DFT results

| crystal | symmetry | case | theory | remark | overall reaction energy per atom removed [eV] |
|---|---|---|---|---|---|
| am-Al2O3 with 7.2 F per nm² of surface | - | reaction Al* + 3 F* + NH3(g) → Al vacancy + AlF3(NH3)(g) at a top Al atom (originally bonded to 2 O and 2 F), cell area 1.11 nm² | ωB97M-V//r2SCAN+rVV10 | not checked against measurements; one patch of a glass that a learned potential made; the surface is metastable, as it has a lower form | 1.36 |
| CuI(110) | - | reaction Cu* + I* + HNMe2(g) → Cu vacancy + Cu(NMe2)(g) + HI(g) at a top Cu atom (originally bonded to 3 I), 1.52 nm² cell | HSE06-D3(BJ)//r2SCAN+rVV10 | r2SCAN+rVV10 missed its lab check on which materials etch; includes a rearrangement of the surface; the vacancy's form may be peculiar to r2SCAN+rVV10 | 6.52 |
| fluorinated m-ZrO2(-111) with 18.0 F/nm² | - | reaction Zr* + 4 F* + 2 pyridine(g) → Zr vacancy + ZrF4(py)2(g) (py = pyridine) at a top Zr atom (originally bonded to already come out onto the surface, 6.4 Å from its site, and has 6 F), with surface reconstruction, 1.33 nm² surface cell | ωB97M-V//r2SCAN+rVV10 | not checked against measurements; the surface has many rebuilt forms, and lower ones may exist; the surface is metastable, as it has a lower form | 0.37 |
| clean (100) surface of MgO | - | reaction Mg* + 2 Hacnac(g) → Mg vacancy holding 2 H + Mg(acnac)2(g) (acnac = 4-iminopent-2-en-2-olate) at a top Mg atom (originally bonded to 5 O), cell area 1.41 nm² | ωB97M-V//r2SCAN+rVV10 | r2SCAN+rVV10 missed its lab check on which materials etch | 0.54 |
| ScF3 bulk | Pm-3m | etch reaction ScF3(s) + 2 NH3(g) → ScF3(NH3)2(g) | rev-vdW-DF2//r2SCAN+rVV10 | only r2SCAN+rVV10 has a lab check's verdict | 0.88 |
| ZrF4 bulk | C2/c | etch reaction ZrF4(s) + HCl(g) → ZrF3Cl(g) + HF(g) | rev-vdW-DF2//r2SCAN+rVV10 | only r2SCAN+rVV10 has a lab check's verdict | 2.12 |
| (111) SrF2 surface | - | reaction Sr* + 2 F* + Si(CH3)3(OCH3)(g) → Sr vacancy + SrF(OCH3)(g) + SiF(CH3)3(g) at a top Sr atom (originally bonded to 7 F), cell area 1.29 nm² | RPBE//r2SCAN+rVV10 | r2SCAN+rVV10 missed its lab check on which materials etch | 5.17 |
| five-coordinate site of α-AlF3(01-12) | - | reaction Al* + 3 F* + HCOOH(g) → Al vacancy + AlF2(HCOO)(g) + HF(g) at a top Al atom (originally bonded to 5 F), cell area 1.92 nm² | r2SCAN+rVV10 | this method missed its lab check on which materials etch | 5.34 |
| MgCl2 bulk | R-3m | etch reaction MgCl2(s) + pyridine(g) → MgCl2(py)(g) (py = pyridine) | ωB97M-V//r2SCAN+rVV10 | only r2SCAN+rVV10 has a lab check's verdict | 1.21 |
| In2O3 bulk | Ia-3 | etch reaction 1/2 In2O3(s) + 3 HCl(g) + en(g) → InCl3(en)(g) + 1.5 H2O(g) (en = ethylenediamine) | rev-vdW-DF2//r2SCAN+rVV10 | only r2SCAN+rVV10 has a lab check's verdict; the last uptake includes an O atom's return to its site | -2.03 |
| ZnF2 bulk | P42/mnm | etch reaction ZnF2(s) + 2 HCOOH(g) → Zn(HCOO)2(g) + 2 HF(g) | rev-vdW-DF2//r2SCAN+rVV10 | only r2SCAN+rVV10 has a lab check's verdict | 1.83 |
| HfF4(100) | - | reaction Hf* + 4 F* + H2(g) → Hf vacancy + HfHF3(g) + HF(g) at a top Hf atom (originally bonded to 6 F), 1.52 nm² cell | rev-vdW-DF2//r2SCAN+rVV10 | r2SCAN+rVV10 missed its lab check on which materials etch | 4.77 |
| (10-14) NiCl2 surface | - | reaction Ni* + 2 Cl* + NH3(g) → Ni vacancy + NiCl(NH2)(g) + HCl(g) at a top Ni atom (originally bonded to 5 Cl), cell area 1.44 nm² | HSE06-D3(BJ)//r2SCAN+rVV10 | r2SCAN+rVV10 missed its lab check on which materials etch | 4.29 |
| Y2O3 bulk | Ia-3 | etch reaction 1/2 Y2O3(s) + 3 HCl(g) + CO(g) → YCl3(CO)(g) + 1.5 H2O(g) | r2SCAN+rVV10 | - | 0.56 |
| β-ZrF4(100) | - | reaction Zr* + 4 F* + 2 SiBr4(g) → Zr vacancy + ZrF2Br2(g) + 2 SiFBr3(g) at a top Zr atom (originally bonded to 6 F), 1.54 nm² cell | RPBE//r2SCAN+rVV10 | r2SCAN+rVV10 missed its lab check on which materials etch | 0.20 |
| bulk Cu | Fm-3m | etch reaction Cu(s) + 2 HCOOH(g) → Cu(HCOO)2(g) + H2(g) | rev-vdW-DF2//r2SCAN+rVV10 | only r2SCAN+rVV10 has a lab check's verdict | 1.78 |
| fluorinated wurtzite ZnO(10-10), with 11.9 F per nm² | - | reaction Zn* + 2 F* + iPrOH(g) → Zn vacancy + ZnF(OiPr)(g) + HF(g) at a top Zn atom (originally bonded to 4 F and 1 O), 1.34 nm² cell | ωB97M-V//r2SCAN+rVV10 | r2SCAN+rVV10 missed its lab check on which materials etch; the surface is metastable, as it has a lower form | 2.99 |
| (110) MgF2 surface | - | reaction Mg* + 2 F* + 2 HCl(g) → Mg vacancy + MgCl2(g) + 2 HF(g) at a top Mg atom (originally bonded to 5 F), cell area 1.58 nm² | HSE06-D3(BJ)//r2SCAN+rVV10 | r2SCAN+rVV10 missed its lab check on which materials etch | 5.43 |
| (001) CuCl2 surface | - | reaction Cu* + 2 Cl* + 2 HI(g) → Cu vacancy + CuI2(g) + 2 HCl(g) at a top Cu atom (originally bonded to 4 Cl), cell area 1.67 nm² | r2SCAN+rVV10 | this method missed its lab check on which materials etch; a lower magnetic state may exist | 2.74 |
| fluorinated β-Ga2O3(010), θ(F) = 11.6 nm⁻² | - | reaction Ga* + 3 F* + iPrOH(g) → Ga vacancy + GaF2(OiPr)(g) + HF(g) at a top Ga atom (originally bonded to 3 F and 2 O), cell area 1.37 nm² | rev-vdW-DF2//r2SCAN+rVV10 | r2SCAN+rVV10 missed its lab check on which materials etch; the surface is metastable, as it has a lower form | 4.08 |
| fluorinated m-HfO2(-111) with 18.3 F/nm² | - | reaction Hf* + 4 F* + HCOOH(g) → Hf vacancy + HfF3(HCOO)(g) + HF(g) at a top Hf atom (originally bonded to already come out onto the surface, 6.3 Å from its site, and has 6 F), with surface reconstruction, 1.31 nm² surface cell | r2SCAN+rVV10 | this method missed its lab check on which materials etch; the surface has many rebuilt forms, and lower ones may exist; the surface is metastable, as it has a lower form | 3.03 |
| InF3(01-12) | - | reaction In* + 3 F* + 3 Sn(acac)2(g) → In vacancy + In(acac)3(g) + 3 SnF(acac)(g) at a top In atom (originally bonded to 6 F), 1.17 nm² cell | HSE06-D3(BJ)//r2SCAN+rVV10 | r2SCAN+rVV10 missed its lab check on which materials etch | 2.57 |
| CdF2 bulk | Fm-3m | etch reaction CdF2(s) + 2 CH4(g) → Cd(CH3)2(g) + 2 HF(g) | RPBE//r2SCAN+rVV10 | only r2SCAN+rVV10 has a lab check's verdict | 2.95 |
| CaF2 bulk | Fm-3m | etch reaction CaF2(s) + 2 CH4(g) → Ca(CH3)2(g) + 2 HF(g) | RPBE//r2SCAN+rVV10 | only r2SCAN+rVV10 has a lab check's verdict | 8.58 |
| (110) surface of molybdenum with one adatom | - | reaction Mo* + 6 CO(g) → Mo(CO)6(g) at the added Mo atom (originally bonded to 4 Mo), cell area 1.75 nm² | rev-vdW-DF2//r2SCAN+rVV10 | not checked against measurements | -5.95 |
| LiF(100) | - | reaction Li* + F* + SiBr4(g) → Li vacancy + LiBr(g) + SiFBr3(g) at a top Li atom (originally bonded to 5 F), 1.18 nm² cell | rev-vdW-DF2//r2SCAN+rVV10 | r2SCAN+rVV10 missed its lab check on which materials etch | 2.93 |
| (10-10) LaCl3 surface | - | reaction La* + 3 Cl* + 3 Hacac(g) → La vacancy + La(acac)3(g) + 3 HCl(g) at a top La atom (originally bonded to 8 Cl), cell area 1.96 nm² | HSE06-D3(BJ)//r2SCAN+rVV10 | r2SCAN+rVV10 missed its lab check on which materials etch | 4.34 |
| bulk LaF3 | P-3c1 | etch reaction LaF3(s) + CH3OH(g) → LaF2(OCH3)(g) + HF(g) | RPBE//r2SCAN+rVV10 | only r2SCAN+rVV10 has a lab check's verdict | 3.03 |
| GaF3(01-12) at its fivefold site | - | reaction Ga* + 3 F* + 3 HCOOH(g) → Ga vacancy + Ga(HCOO)3(g) + 3 HF(g) at a top Ga atom (originally bonded to 5 F), 2.01 nm² cell | RPBE//r2SCAN+rVV10 | r2SCAN+rVV10 missed its lab check on which materials etch | 2.18 |
| (10-14) MnCl2 surface | - | reaction Mn* + 2 Cl* + NH3(g) → Mn vacancy + MnCl2(NH3)(g) at a top Mn atom (originally bonded to 5 Cl), cell area 1.58 nm² | RPBE//r2SCAN+rVV10 | not checked against measurements | 0.29 |